DFT results

Compound & System & Functional & Result \\
\hline
Mn(SO$_{4}$)$_{2}$(H$_{2}$O)$_{4}$²⁻ (aq) & octahedral, sextet, ligand bound by 2 sulfuryl O; ligand, in any protonation state: sulfate & ωB97M-V/SMD//B3LYP-D4 with no outer waters & partial charge on Mn from IAO population analysis 1.44 e; average IAO charge per SO$_{4}$ ligand -1.71 e; mean q$_{IAO}$ per H₂O ligand -0.01 e; partial charge on the most positive H atom from intrinsic atomic orbital analysis 0.420 e; unpaired spin population on the Mn atom 4.79 \\
aqueous [Mn(C$_{2}$H$_{5}$O$_{7}$P$_{2}$)(OH)(H$_{2}$O)$_{3}$]⁻ ion & octahedral, quintet, ligand bound by 2 phosphoryl O, protonated at alcohol O and phosphoryl O; ligand, in any protonation state: 1-hydroxyethane-1,1-diphosphonate & ωB97M-V/SMD//B3LYP-D4 with no outer waters & partial charge on Mn from IAO population analysis 1.67 e; q$_{IAO}$(1-hydroxyethane-1,1-diphosphonate) -2.29 e; mean q$_{IAO}$ per H₂O ligand 0.06 e; hydroxide ligand IAO charge -0.55 e; partial charge on the most positive H atom from intrinsic atomic orbital analysis 0.440 e; unpaired spin population on the Mn atom 3.85 \\